- monoclinic HfO2 (P2_1/c, No. 14), (Nb(Hf)–Ba(Hf)) defect complex, charge -2, spin 1/2, about C1 symmetry, nucleus: Ba with 7 O at 2.37 to 2.59 Å, part of the defect, 3.34 Å from the atom with the most spin: HSE06 (remark: the sign means little, as η is near 1) quadrupole coupling eQVzz/h of ¹³⁷Ba -85.9 MHz, field-gradient asymmetry η 0.93